{"formula": "CaCdI4", "sg": "C2/m", "case": "sheet, 1 layer", "xc": "r2SCAN+D3(BJ)+SOC", "cleaving energy [J/m2]": 0.18}